{"compound": "Ba2 Mn1 Te3", "space_group": "Pnma", "system": "for T = 300 K", "method": "r2SCAN+rVV10", "phonon thermal conductivity along the a axis [W/(m K)]": 1.2, "κ_lat (b axis) [W/(m K)]": 1.9, "c-axis phonon thermal conductivity kph [W/(m K)]": 1.1}
{"compound": "Mg2CrV3O8", "space_group": "R-3", "system": "at 300 K", "method": "r2SCAN+U", "phonon thermal conductivity along the a axis [W/(m K)]": 32, "κ_lat (b axis) [W/(m K)]": 32, "c-axis phonon thermal conductivity kph [W/(m K)]": 34}
{"compound": "Br6 K3 V1", "space_group": "R-3c", "system": "for T = 300 K", "method": "r2SCAN+U+rVV10", "phonon thermal conductivity along the a axis [W/(m K)]": 0.58, "κ_lat (b axis) [W/(m K)]": 0.58, "c-axis phonon thermal conductivity kph [W/(m K)]": 0.45}
{"compound": "Ba1 Ni1 Np1 O6", "space_group": "C2", "system": "for T = 300 K", "method": "r2SCAN+U", "lattice contribution to the thermal conductivity [W/(m K)]": 2.9, "lattice thermal conductivity κl in the absence of isotopic disorder [W/(m K)]": 2.9, "lattice thermal conductivity at a grain size of 100 nm [W/(m K)]": 2.2, "phonon thermal diffusivity [mm²/s]": 1.3, "volumetric heat capacity at constant volume [MJ/(m³ K)]": 2.14, "heat-capacity-weighted anharmonic linewidth (% of frequency)": 2.8}